Computed values

Crystal & System & Method & Remark & Infrared intensity (per cell, field normal to the surface) [km/mol] \\
\hline
α-cristobalite SiO$_2$(101) surface with 4.9 single silanol groups per nm² & band of the Si-O stretch of OH bonded to Si (the lower in wavenumber of 2 such; one mode per cell) at the reacting site after the step O-SiMe3* + SiH(NMe2)3 → O-SiH(NMe2)2* + SiMe3(NMe2) (earlier: SiMe3(NMe2) binds at O-H and loses NMe2 as HNMe2), simulation cell of 1.6 nm² & PBEsol & not checked against measurements; the product may have lower forms & 33 \\